Calculated properties

Task: estimate the ωB97M-V/SMD//B3LYP-D4 result for the oxidation of Ge(SiH3)2(OH)-SiH3 (cluster model of SiGe) at the Ge-Si bond by CH₃CO₃H in the presence of HF in water (microsolvated by 3 additional waters, 1 M etchant with its components preassociated, oxidation in a single step) (remark: this method missed its lab check).
Answer: ΔE_el(separated reactants → reactant complex) -42.9 kJ mol⁻¹, electronic energy of the transition state relative to the separated reactants (Ge-O forms, Si-O forms, Ge-Si breaks, O-O breaks and H transfer) 12.6 kJ/mol and electronic energy of the product complex relative to the isolated reactants -499.9 kJ mol⁻¹

Q: What does r²SCAN ΔSCF on r²SCAN+rVV10 geometries give for an O atom (in C4H13N2O3Si; bonded to 2 O) of the adsorbed product of the step O-SiH(NMe2)2* + O3 → O-SiH(NMe2)(NMeCH2-OOOH)* (earlier: SiH(NMe2)3 binds at O-H and loses NMe2 as HNMe2) on α-cristobalite SiO2(101) with 4.9 single silanols per nm² (coverage 0.61 per nm²) (remark: not checked against measurements; the product may have lower forms)?
A: The initial-state part of the O 1s shift (relative to O bonded to 2 O in gaseous O3) is -4.53 eV.

Q: What does DD-PBE0 on HSE06 geometries give for La on Zr's site next to Ti on Hf's site in HfZrO4 (Pc) (polar orthorhombic phase, Hf and Zr in alternate (001) planes, charge 0, spin 1/2, about C1 symmetry, nucleus: La with 8 O at 2.31 to 2.82 Å, part of the defect, 4.44 Å from the atom with the most spin) (remark: a lower, rearranged state exists; the isotropic part lacks core polarization)?
A: The A_iso(¹³⁹La) is 63.4 MHz and the anisotropic HF constant b of ¹³⁹La (defined by A∥ = a + 2b) is 26.9 MHz.

Task: estimate the DFT-r2SCAN result for an iridium-on-magnesium substitution in ordered Mg0.5Zn0.5O (Pmc21, #26) (ordered phase of the alloy).
Answer: d_NN(Ir–O) at q = 0 2.07 Å and Δr(Ir) from the lattice site, q = 0 0.39 Å

Q: What does PBEsol molecular dynamics give for one impact of a neutral 25 eV Xe atom on (2×1) O overlayer of 0.5 ML coverage on Mo(110), O in threefold hollows (incident along the normal, on a line that passes 0.97 Å from Mo 0.1 Å below the top and 1.70 Å from Mo at the top, slab at 0 K) (remark: not checked against measurements; one trajectory, not a mean)?
A: The kinetic energy of the scattered Xe is 1.91 eV and the ratio of outgoing to incoming kinetic energy for scattered xenon is 7.7 %.

Task: estimate the DFT-r2SCAN result for a Ga vacancy plus added H near the amorphous HfO2/amorphous InGaZnO4 interface (a-InGaZnO4 side of interface 1, d = 1.0 Å) (remark: one site in one model; includes a wider rearrangement of the stack; the defect moves or rebonds away from this site; not checked against measurements).
Answer: H dissociation energy to interstitial H 5.8 Å into a-InGaZnO4, E_F at the CBM of a-InGaZnO4 0.72 eV

Q: What does RPBE//r²SCAN+rVV10 give for the removal of one surface atom as CF2(g) on diamond(100)-(2×1), with one H on each dimer atom, after replacing 4.0 H per nm² by F (1.01 nm^2 surface supercell) (remark: not checked against measurements; an upper bound)?
A: The ΔE_removal at the most favorable site found, with any ligands drawn from the surface is 7.63 eV.

Task: estimate the r²SCAN on HSE06 geometries result for a carbon-on-oxygen substitution adjacent to a tin-on-hafnium substitution in monoclinic hafnium oxide (charge -1, spin 1/2, on the O site with 4 Hf at a mean 2.20 Å, about C1 symmetry, nucleus: C with 1 Sn at 2.06 Å and 3 Hf at 2.24 to 2.31 Å, part of the defect and with the most spin) (remark: this charge is never the stable one).
Answer: Voronoi spin population of the atom 0.720 electrons

Q: What does rev-vdW-DF2 give for the cleavage of BH3* into BH2* and H* on the (0001) face of ruthenium predosed with 3.1 Me-amd per square nanometre (1.59 nm² cell, Me-amd: N,N'-dimethylacetamidinate) (remark: not checked against measurements)?
A: The ΔE of reaction with adsorbates at infinite separation is 0.03 eV.

Q: What does LAK on r²SCAN geometries give for an O atom (bonded to 3 Ga at 1.86 to 1.95 Å) (the higher in coupling of 2 such) in amorphous-phase Ga2O3 (defect-free, melt-quenched sample 6) (remark: such values missed their lab check; a learned potential made the glass)?
A: The ¹⁷O quadrupolar coupling constant C_Q is 5.75 MHz.

Task: estimate the DFT-r2SCAN result for the nitrogen interstitial in ditungsten carbide (P-31m, #162) (competing low-energy geometry, N_C plus the kicked-out C in an off-lattice position, N coordination: 6 W + 1 C, d(N–nearest ideal C site) = 0.23 Å) (remark: not checked against measurements; the lowest interstitial has a host atom off its site, which may take a high barrier to reach).
Answer: E − E_min, E_min being r2SCAN's most stable N site (6 W neighbours, host C off its ideal sites), without zero-point correction 0.09 eV

Task: estimate the DFT-r2SCAN result for a threefold-coordinated Si atom (C_3≡Si•) near the interface of SiO2 on polar 4H-SiC faces (0.8 Å into the 4H-SiC from interface 1, the Si face, (0001), of 4H-SiC against SiO2, total charge 0, reaction: Si• + H2S → Si-SH + H) (remark: one path at one site in one model; the end is hardly a minimum; not checked against measurements).
Answer: reaction energy ΔE_r (E_FS − E_IS) 1.58 eV